Calculated properties

formula, system, theory, remark, per-cell infrared absorption intensity for light polarized normal to the surface [km/mol]
(101)-oriented alpha-cristobalite SiO2 with 4.9 Q3 Si-OH surface sites per nm², "band of the bend of NH bonded to Hf and N (mixed with the Hf-N stretch of NH bonded to Hf and N; the lower in wavenumber of 2 such; one mode per cell) at the reacting site after the step O-HfCl3* + N2H4 → O-HfCl2(NHNH2)* + HCl (earlier: HfCl4 binds at O-H and loses Cl as HCl), supercell cross-section 1.6 nm²", GGA-PBEsol, "not checked against measurements; the product may have lower forms; less sure, as it couples to atoms that were held", 1.0